DFT results

reaction Al(CF₃)(g) → Al(g) + CF₃(g) by PBE0-D3(BJ)//ωB97X-D3(BJ) (remark: not checked against measurements) -> bond dissociation energy at 0 K 2.85 eV
gas-phase dissociation NbO(OMe)3 → Nb(OMe)3 + O by ωB97M-V//ωB97X-D3(BJ) (remark: not checked against measurements) -> bond dissociation energy at 0 K 7.50 eV
splitting of a free VO₂ molecule into neutral VO and O fragments by r2SCAN-D4//ωB97X-D3(BJ) (remark: not checked against measurements) -> bond dissociation energy at 0 K 5.80 eV
the gas-phase dissociation WOCl4(NCMe) → WOCl4 + MeCN, NCMe: acetonitrile by ωB97M-V//ωB97X-D3(BJ) (remark: not checked against measurements) -> bond dissociation energy at 0 K 0.70 eV
the gas-phase dissociation Sn(SH)3 → Sn(SH)2 + SH by r2SCAN-D4//ωB97X-D3(BJ) (remark: not checked against measurements) -> bond dissociation energy at 0 K 1.35 eV
the gas-phase dissociation ZnMe(NEtMe) → Zn(NEtMe) + CH3 by ωB97M-V//ωB97X-D3(BJ) (remark: not checked against measurements) -> bond dissociation energy at 0 K 3.30 eV
splitting of a free CH₃CF₂CH₃ molecule into neutral CH₃CF₂CH₂ and H fragments, parent molecule: 2,2-difluoropropane by PBE0-D3(BJ)//ωB97X-D3(BJ) (remark: not checked against measurements) -> bond dissociation energy at 0 K 4.29 eV
gas-phase dissociation HfCl4(NCMe) → HfCl3(NCMe) + Cl, NCMe: acetonitrile by r2SCAN-D4//ωB97X-D3(BJ) (remark: not checked against measurements) -> bond dissociation energy at 0 K 4.48 eV
gas-phase dissociation LaMeCl2 → LaCl2 + CH3 by PBE0-D3(BJ)//ωB97X-D3(BJ) (remark: not checked against measurements) -> bond dissociation energy at 0 K 2.70 eV
splitting of a free TaF(OH) molecule into neutral Ta(OH) and F fragments by PBE0-D3(BJ)//ωB97X-D3(BJ) (remark: not checked against measurements; a ground state's spin is unsure) -> bond dissociation energy at 0 K 6.77 eV
gas-phase dissociation BH2(tBu) → BH(tBu) + H by ωB97M-V//ωB97X-D3(BJ) (remark: not checked against measurements) -> bond dissociation energy at 0 K 4.50 eV
gas-phase AuCl(CO) fragmentation yielding AuCl and CO by ωB97M-V//ωB97X-D3(BJ) (remark: not checked against measurements) -> bond dissociation energy at 0 K 2.15 eV
gas-phase dissociation ZnHEt → ZnEt + H by PBE0-D3(BJ)//ωB97X-D3(BJ) (remark: not checked against measurements) -> bond dissociation energy at 0 K 3.15 eV
splitting of a free FCN molecule into neutral CN and F fragments, parent molecule: cyanogen fluoride by CCSD(T)//ωB97X-D3(BJ) (remark: not checked against measurements) -> bond dissociation energy at 0 K 5.19 eV
the gas-phase dissociation HfCl(OMe)2 → HfCl(OMe) + OCH3 by PBE0-D3(BJ)//ωB97X-D3(BJ) (remark: not checked against measurements; the spin-orbit correction may lower a closed shell slightly too much) -> bond dissociation energy at 0 K 5.07 eV
the gas-phase dissociation SiCl3(OiPr) → SiCl3 + OiPr by B2GP-PLYP-D3(BJ)//ωB97X-D3(BJ) (remark: not checked against measurements) -> bond dissociation energy at 0 K 5.13 eV
gas-phase dissociation Ti(NMe2)2(OH) → Ti(NMe2)(OH) + NMe2 by B2GP-PLYP-D3(BJ)//ωB97X-D3(BJ) (remark: not checked against measurements) -> bond dissociation energy at 0 K 3.62 eV
splitting of a free GeF₃Br molecule into neutral GeF₂Br and F fragments by PBE0-D3(BJ)//ωB97X-D3(BJ) (remark: not checked against measurements) -> bond dissociation energy at 0 K 4.98 eV
the gas-phase dissociation IrCp(CO)(SMe2) → Ir(CO)(SMe2) + Cp by ωB97M-V//ωB97X-D3(BJ) (remark: not checked against measurements) -> bond dissociation energy at 0 K 3.52 eV
gas-phase dissociation TeMe(SMe) → TeMe + SMe by PBE0-D3(BJ)//ωB97X-D3(BJ) (remark: not checked against measurements) -> bond dissociation energy at 0 K 2.16 eV
splitting of a free SiF₂I molecule into neutral SiFI and F fragments by B2GP-PLYP-D3(BJ)//ωB97X-D3(BJ) (remark: not checked against measurements) -> bond dissociation energy at 0 K 4.68 eV
the gas-phase dissociation RhH(CO)3 → Rh(CO)3 + H by PBE0-D3(BJ)//ωB97X-D3(BJ) (remark: not checked against measurements) -> bond dissociation energy at 0 K 2.91 eV
C₂F₅CH=CH₂ → CF₃CF₂CHCH + H (gas phase), parent molecule: 3,3,4,4,4-pentafluoro-1-butene by r2SCAN-D4//ωB97X-D3(BJ) (remark: not checked against measurements) -> bond dissociation energy at 0 K 4.56 eV
gas-phase dissociation Htfac → CH3C(O)CHC(CF2)OH + F, parent molecule: trifluoroacetylacetone (enol) by ωB97M-V//ωB97X-D3(BJ) (remark: not checked against measurements) -> bond dissociation energy at 0 K 4.91 eV